r²SCAN ΔSCF predicts that Sn on the Ga site adjacent to O on the N site in hexagonal GaN (charge 0, atom: O with 3 Ga at 1.89 to 1.91 Å, part of the defect) (remark: such values missed their lab check) has a ΔEB(O 1s) relative to O_N (q = +1) of -2.03 eV, an initial-state component of the O 1s XPS chemical shift, referenced to oxygen substituting for nitrogen in the +1 charge state of -2.10 eV and a core-hole screening contribution to the O 1s binding-energy shift with respect to substitutional O_N with charge +1 of 0.07 eV.

PBEsol ΔSCF on HSE06 geometries gives an O atom (bonded to 1 Hf at 2.00 Å and 3 La at 2.51 to 2.63 Å; 1.3 Å into the amorphous La2O3 from the interface) in a stack of a-La₂O₃-coated a-HfO₂ (remark: atoms' shifts narrowly missed their lab check; one small model of the interface) an O 1s XPS peak shift towards higher binding energy from the average position inside the amorphous La₂O₃ of 0.60 eV, an initial-state component of the oxygen 1s chemical shift from the mean peak position inside the amorphous La₂O₃ of 0.51 eV and a total minus initial-state O 1s core-level shift (both relative to the mean line inside the amorphous La₂O₃) of 0.09 eV.

r²SCAN ΔSCF predicts that an O atom (bonded to 1 Al at 1.74 Å and 3 W at 2.03 to 2.41 Å; 1.2 Å outside the electrode's outer plane) in a stack of amorphous Al2O3 between W(110) electrodes with 6.2 more O per nm² (remark: atoms' shifts narrowly missed their lab check; one small model of the interface; the stack has a lower, rebuilt form; the shift's zero is unsure by a few tenths of an eV) has an O 1s binding energy shift relative to the average in amorphous Al₂O₃ at 3 to 5.5 Å from the metal of -0.64 eV.

HSE06 ΔSCF predicts that an O atom (bonded to 3 Hf at 2.03 to 2.19 Å; 4.9 Å from the defect's centre; 4.1 Å into the amorphous HfO2 from the interface) at an O vacancy (charge 0; 0.3 Å into the amorphous Al2O3 from the interface) in a stack of a-HfO₂-coated a-Al₂O₃ (remark: atoms' shifts narrowly missed their lab check; one small model of the interface) has an EB(O 1s, with defect) − EB(O 1s, same atom without defect) of 0.01 eV.

r²SCAN ΔSCF on HSE06 geometries predicts that an O atom (bonded to 2 Si at 1.61 to 1.64 Å with an angle of 139°; 3.5 Å from the defect's centre; 0.8 Å into the amorphous SiO2 from the Si0.75Ge0.25/SiO2 interface at the channel's lower face) at a Si dangling bond (backed by two Ge and one Si) (charge 0; spin moment 1 μB; 0.6 Å into the Si0.75Ge0.25 from the Si0.75Ge0.25/SiO2 interface at the channel's lower face) in a stack of HfO₂/SiO₂ gate stack on Si₀.₇₅Ge₀.₂₅(001) biaxially strained to Si (remark: atoms' shifts narrowly missed their lab check; one small model of the interface; the alloy is an ordered stand-in; the mean of any spin-split line) has an EB(O 1s, with defect) − EB(O 1s, same atom without defect) of -0.06 eV.

LAK ΔSCF on r²SCAN geometries predicts that an O atom (of a hydroxyl; neighbours Ga at 1.89 Å (which has 4 O), Ga at 2.00 Å (5 O); H at 0.967 Å; 0.97 Å from the defect) at interstitial H (charge +1; as a hydroxyl; nearest metals Ga at 2.5 Å, Ga at 2.5 Å, Ga at 2.7 Å, Ga at 2.8 Å and Ga at 3.1 Å) in amorphous In-Ga oxide (In:Ga = 1:5) (remark: a learned potential made the glass; without the cell's charged background, about 0.2 eV higher per unit of positive charge) has a ΔEB(O 1s) with respect to the pristine-film O average of 1.82 eV.

r²SCAN ΔSCF on r²SCAN+rVV10 geometries gives an O atom (in HO2; bonded to H and O, and to Hf of the surface) of reacted H2O2 (split into HO2 (on Hf) and H (on O)) on clean m-HfO₂(-111) (0.76 nm⁻² coverage) (remark: not checked against measurements; other products may be lower; less sure, as electrons probably drifted into a level that the hole pulls down) an O 1s XPS chemical shift vs. O bonded to both H and O in the free H₂O₂ molecule of -2.11 eV and a final-state (screening) part of the O 1s shift (relative to O bonded to H and O in gaseous H2O2) of -2.94 eV.

LAK ΔSCF on r²SCAN geometries predicts that an O atom (neighbours Ga at 1.82 Å (which has 3 O), Zn at 1.93 Å (4 O), In at 2.08 Å (5 O); 2.62 Å from the defect) at an O vacancy holding one H (charge +1; as H on metal; the missing O was bonded to 1 In and 2 Ga; nearest metals Ga at 1.8 Å, In at 1.9 Å, Ga at 2.2 Å, Ga at 3.6 Å and Ga at 3.7 Å) in a-InGaZnO (In:Ga:Zn = 1:2:1) (remark: not checked against measurements; a learned potential made the glass; includes a lasting rearrangement of the glass; without the cell's charged background, about 0.2 eV higher per unit of positive charge) has a ΔEB(O 1s) with respect to the pristine-film O average of -0.13 eV.

PBEsol ΔSCF on r²SCAN geometries gives an O atom (bonded to 1 Si at 1.64 Å and 2 Al at 1.82 to 1.95 Å; bonded to the added Si; 3.9 Å into the amorphous Al2O3 from the electrode's outer plane) at Si on Al's site (2.9 Å into the amorphous Al2O3 from the electrode's outer plane) in a stack of amorphous Al2O3 between Mo(110) electrodes with 6.2 more O per nm² (remark: atoms' shifts narrowly missed their lab check; one small model of the interface; the stack has a lower, rebuilt form; includes a wider rearrangement of the stack) an EB(O 1s, with defect) − EB(O 1s, same atom without defect) of 1.69 eV, an O 1s core-level shift in the initial-state approximation, with respect to the same atom in the absence of the defect of 1.60 eV and a ΔEB^final(O 1s), screening term only, vs. the same atom without the defect of 0.09 eV.

r²SCAN ΔSCF gives an O atom (neighbours Zn at 1.91 Å (which has 4 O), Zn at 1.97 Å (4 O), In at 2.11 Å (6 O)) in a-InGaZnO₄ (low density, 5.24 g/cc) (pristine structure from quench run 3) (remark: not checked against measurements; a learned potential made the glass) a ΔEB(O 1s) with respect to the pristine-film O average of -0.76 eV.

LAK ΔSCF on r²SCAN geometries predicts that an O atom (neighbours Ga at 1.88 Å (which has 4 O), Zn at 1.98 Å (4 O), Zn at 2.10 Å (4 O), In at 2.25 Å (5 O)) in a-InGaZnO (In:Ga:Zn = 1:3:6) (pristine structure from quench run 2) (remark: not checked against measurements; a learned potential made the glass) has a ΔEB(O 1s) with respect to the pristine-film O average of 0.46 eV.

PBEsol ΔSCF on r²SCAN geometries predicts that O in an interstitial position adjacent to F in an interstitial position in 4H-SiC (4H polytype, charge -1, on the C site with 4 Si at 1.88 to 1.90 Å, atom: O with 1 C at 1.43 Å and 2 Si at 1.63 to 1.91 Å, part of the defect) (remark: such values missed their lab check) has a ΔEB(O 1s) relative to O_C (q = +2) of -2.42 eV.

r²SCAN ΔSCF predicts that an O atom (neighbours Zn at 2.04 Å (which has 4 O), In at 2.18 Å (5 O), In at 2.20 Å (5 O), In at 2.25 Å (6 O)) in a-InGaZnO (In:Ga:Zn = 2:1:1) (pristine structure from quench run 3) (remark: not checked against measurements; a learned potential made the glass) has a ΔEB(O 1s) with respect to the pristine-film O average of 0.13 eV.

HSE06 ΔSCF on r²SCAN+rVV10 geometries gives an O atom (in ClMoO2; bonded to Mo, and to Zr of the surface) of the adsorbed product of the step O-H* + MoO2Cl2 → O-MoO2Cl* + HCl on hydroxylated monoclinic ZrO2(001), with 7.5 bridging OH per nm² (coverage 0.93 per nm²) (remark: not checked against measurements; the product may have lower forms) an O 1s binding energy minus that of O bonded to Mo in gaseous MoO₂Cl₂ of -2.50 eV.

HSE06 ΔSCF on r²SCAN+rVV10 geometries predicts that an O atom (in a molecule with no bond to the surface; bonded to H and C; accepting an H bond from O, donating an H bond to O) of intact adsorbed acetylacetone (enol) on α-cristobalite SiO2(101) with 4.9 single silanols per nm² (coverage 0.61 per nm²) (remark: not checked against measurements) has a core-level O 1s binding-energy shift (relative to O bonded to H and C in gaseous Hacac) of 0.54 eV.

LAK ΔSCF on r²SCAN geometries predicts that a hydroxyl's O at an O vacancy holding two H (charge +2) in amorphous In-Ga-Zn oxide (In:Ga:Zn = 3:1:2) (remark: a learned potential made the glass; without the cell's charged background, about 0.2 eV higher per unit of positive charge; some sites include a lasting rearrangement of the glass) has an O 1s core-level shift (CLS) averaged over 5 sites and referenced to the mean O binding energy in the defect-free film of 1.56 eV, a minimum ΔEB(O 1s) over 5 sites, referenced to the mean for O in the defect-free film of 1.31 eV and a maximum ΔEB(O 1s) over 5 sites, referenced to the mean for O in the defect-free film of 2.25 eV.